First-principles data

Within r²SCAN, tetragonal ScAsTe [P4/nmm] is found to have an electrons per atom (filled shells, Sc 3d) of 1.9, a band centre from the Fermi level (filled shells, Sc 3d) of -2.26 eV, an electrons per atom (filled shells, As 4s) of 1.7, a band centre from the Fermi level (filled shells, As 4s) of -10.86 eV, an electrons per atom (filled shells, As 4p) of 3.5 and a band centre from the Fermi level (filled shells, As 4p) of -3.33 eV.
Ba3MnGe2O8 [P-3m1] was studied in r²SCAN+U, where its shear modulus equals 46.2 GPa, its Young's modulus equals 119 GPa, its Poisson ratio equals 0.28, its density equals 5.71 g/cm³, its hydrostatic bulk modulus equals 91.1 GPa and its universal anisotropy index equals 0.51.